Computed values

AgCuIn4 (I422, No. 97), under biaxial strain of -2% in the (110) plane by DFT-PBEsol -> volume 20 Å³/atom
Ag6STeBr2 (C2, No. 5) by DFT-PBE (remark: doubtful) -> hole mass (harmonic mean over directions) 0.261 m_e
Ba2PbHf3O9 (P4/mmm) by SevenNet-0 (machine-learned potential) -> volume 15 Å³/atom
GeSSe, free-standing 2D crystal, biaxial in-plane strain ε = -3% by PBE+D3(BJ) (remark: doubtful) -> work function 5.5 eV
ordered Cd0.5Zn0.5S (P3m1, No. 156), +3% biaxial strain parallel to (0001), zero out-of-plane strain by DFT-PBEsol -> mean distance to the nearest neighbour 2.423 Å, shortest distance from Cd to its first shell of neighbours 2.518 Å, longest distance from Cd to its first shell of neighbours 2.547 Å
YLaAl2O6 (P21/c), on the lattice of YLuAl2O6 by DFT-PBEsol -> mean electron effective mass 0.49 m_e
Pt2Si3 (P63/mmc, No. 194) by DFT (LDA) (remark: doubtful: it includes the strain energy of another functional's geometry) -> formation energy -0.6 eV/atom
Bi2Te3, free-standing 2D crystal, biaxial in-plane strain ε = -1% by HSE06@PBE -> ionization energy 5.6 eV